Simulation summary

amorphous La2O3, interstitial Cu, mean over sites, Fermi level at the valence band's top, against fcc Cu by r²SCAN (remark: the same calculation in HSE06 failed its lab check; a learned potential made the glass) → formation energy in charge state +3 -2.38 eV, formation energy in charge state +2 -1.99 eV, formation energy in charge state +1 -1.16 eV, formation energy in charge state 0 2.06 eV, formation energy in charge state -1 4.98 eV
amorphous HfO (atomic ratio Hf:O = 33.3:66.7), Os-for-Hf substitution, average over sites, Fermi level at the valence band maximum, relative to Os and Hf metals, both hcp by r²SCAN (remark: the same calculation in HSE06 failed its lab check; a learned potential made the glass) → formation energy in charge state +2 6.17 eV, formation energy in charge state +1 7.25 eV, formation energy in charge state 0 9.33 eV, formation energy in charge state -1 12.07 eV, formation energy in charge state -2 15.26 eV